Computed values

Pd2Bi [P-62m, hexagonal] / PET-MAD-S 1.6 (machine-learned potential) (remark: without LO-TO splitting) / top optical phonon 155 cm-1
Al2B3As3Sb2 [Imm2, orthorhombic] / GGA-PBEsol (remark: without LO-TO splitting) / top optical phonon 593 cm-1
HfNi2As2 [P-3m1, trigonal] / MACE-MPA-0 (machine-learned potential) (remark: without LO-TO splitting) / top optical phonon 258 cm-1
ZrNiGe [P4/nmm, tetragonal] / PET-OMat-S (machine-learned potential) (remark: without LO-TO splitting) / top optical phonon 256 cm-1
ordered SrS0.25Se0.75 [P2/c, monoclinic] / PET-OMat-S (machine-learned potential) (remark: without LO-TO splitting) / top optical phonon 195 cm-1
YZrGe [I4/mmm, tetragonal] / MACE-MPA-0 (machine-learned potential) (remark: without LO-TO splitting) / top optical phonon 178 cm-1
NiCuTe [F-43m, cubic] / GGA-PBEsol (remark: without LO-TO splitting) / top optical phonon 226 cm-1
Ti4Mo3 [Cm] / GGA-PBEsol (remark: without LO-TO splitting) / top optical phonon 264 cm-1
MnCo3 [P-6m2, hexagonal] / GGA-PBEsol (remark: doubtful; without LO-TO splitting) / top optical phonon 307 cm-1
La2Ir2Ni [Immm] / MACE-MPA-0 (machine-learned potential) (remark: without LO-TO splitting) / top optical phonon 214 cm-1
Sc4Ir3Ag [R-3m, rhombohedral] / PET-OMat-S (machine-learned potential) (remark: without LO-TO splitting) / top optical phonon 267 cm-1
Y3C2 [R-3m] / SevenNet-l3i5 (machine-learned potential) (remark: without LO-TO splitting) / top optical phonon 456 cm-1
NbZnGa [P4/nmm] / PET-OMAD-S (machine-learned potential) (remark: without LO-TO splitting) / top optical phonon 246 cm-1
InAl2B2As5 [Cm, monoclinic] / GGA-PBEsol (remark: without LO-TO splitting) / top optical phonon 583 cm-1
MnPt2Al4 [R-3m, rhombohedral] / MACE-MPA-0 (machine-learned potential) (remark: without LO-TO splitting) / top optical phonon 335 cm-1
YScInN3 [Pmmn] / GGA-PBEsol (remark: without LO-TO splitting) / top optical phonon 588 cm-1
Ti5WMn4 [P4/mmm, tetragonal] / MACE-MPA-0 (machine-learned potential) (remark: without LO-TO splitting) / top optical phonon 268 cm-1
MgAg2Cu [Fm-3m, cubic] / MACE-MPA-0 (machine-learned potential) (remark: without LO-TO splitting) / top optical phonon 230 cm-1
PdAu8Zn6 [R-3] / SevenNet-0 (machine-learned potential) (remark: without LO-TO splitting) / top optical phonon 177 cm-1
Mn2PAs [Pmn21] / MACE-MPA-0 (machine-learned potential) (remark: without LO-TO splitting) / top optical phonon 332 cm-1
Li3BrI2 [Imm2] / PET-MAD-S 1.6 (machine-learned potential) (remark: without LO-TO splitting) / top optical phonon 331 cm-1
La2CoCuO6 [R-3, rhombohedral] / GGA-PBEsol (remark: without LO-TO splitting) / top optical phonon 604 cm-1
CrRu5 [Cm, monoclinic] / PET-OMat-S (machine-learned potential) (remark: without LO-TO splitting) / top optical phonon 266 cm-1
Cr2SbTe6 [P-31m, trigonal] / MACE-MPA-0 (machine-learned potential) (remark: not the ground state; without LO-TO splitting) / top optical phonon 190 cm-1